1. CuAuGa₂O₄ in P-6m2, 600 K: r²SCAN ω at 50% κ_ph accumulation (100 nm grains) 106 cm⁻¹, ω at 90% κ_ph accumulation (100 nm grains) 304 cm⁻¹
2. Ca₅FeO₆ in C2/m, 300 K: r2SCAN+U ω at 50% κ_ph accumulation (100 nm grains) 109 cm⁻¹, ω at 90% κ_ph accumulation (100 nm grains) 338 cm⁻¹
3. Ca₂CdTeO₆ in P2₁/c, 300 K: r²SCAN ω at 50% κ_ph accumulation (100 nm grains) 70 cm⁻¹, ω at 90% κ_ph accumulation (100 nm grains) 284 cm⁻¹
4. Mg3ZnO4 in P-43m, at 300 K: r²SCAN ω at 50% κ_ph accumulation (100 nm grains) 160 cm⁻¹, ω at 90% κ_ph accumulation (100 nm grains) 304 cm⁻¹
5. Zn₂Sn₂SbP₃ in C2, 600 K: r2SCAN+rVV10 ω at 50% κ_ph accumulation (100 nm grains) 54 cm⁻¹, ω at 90% κ_ph accumulation (100 nm grains) 115 cm⁻¹
6. Ca2CrTaO6 in P21/c, at 600 K: r2SCAN+U ω at 50% κ_ph accumulation (100 nm grains) 85 cm⁻¹, ω at 90% κ_ph accumulation (100 nm grains) 296 cm⁻¹
7. HfVSi₂O₇ in C2, 600 K: r2SCAN+U ω at 50% κ_ph accumulation (100 nm grains) 75 cm⁻¹, ω at 90% κ_ph accumulation (100 nm grains) 334 cm⁻¹
8. defect chalcopyrite HgGa2Te4 in I-4, at 600 K: r2SCAN+rVV10 ω at 50% κ_ph accumulation (100 nm grains) 26 cm⁻¹, ω at 90% κ_ph accumulation (100 nm grains) 65 cm⁻¹
9. Li₆Sr₃Ta₂O₁₁ in Pmma, 300 K: r²SCAN ω at 50% κ_ph accumulation (100 nm grains) 61 cm⁻¹, ω at 90% κ_ph accumulation (100 nm grains) 201 cm⁻¹
10. PbMn₂SnO₈ in Cmmm, 300 K: r2SCAN+U ω at 50% κ_ph accumulation (100 nm grains) 129 cm⁻¹, ω at 90% κ_ph accumulation (100 nm grains) 333 cm⁻¹
11. hexagonal CsNiF3 in P63/mmc, at 300 K: r2SCAN+U ω at 50% κ_ph accumulation (100 nm grains) 143 cm⁻¹, ω at 90% κ_ph accumulation (100 nm grains) 269 cm⁻¹
12. Al₃Te₃I in Pnma, 300 K: r2SCAN+rVV10 ω at 50% κ_ph accumulation (100 nm grains) 54 cm⁻¹, ω at 90% κ_ph accumulation (100 nm grains) 98 cm⁻¹
13. Ba₃Sc₂O₅Se in P4/mmm, 600 K: r²SCAN ω at 50% κ_ph accumulation (100 nm grains) 98 cm⁻¹, ω at 90% κ_ph accumulation (100 nm grains) 370 cm⁻¹
14. Sr2YTaO6 in P21/c, at 300 K: r²SCAN ω at 50% κ_ph accumulation (100 nm grains) 70 cm⁻¹, ω at 90% κ_ph accumulation (100 nm grains) 250 cm⁻¹
15. AgPd₂(PO₄)₂ in Fddd, 300 K: r²SCAN ω at 50% κ_ph accumulation (100 nm grains) 66 cm⁻¹, ω at 90% κ_ph accumulation (100 nm grains) 191 cm⁻¹
16. BaCeN2 in P63/mmc, at 300 K: r²SCAN ω at 50% κ_ph accumulation (100 nm grains) 81 cm⁻¹, ω at 90% κ_ph accumulation (100 nm grains) 245 cm⁻¹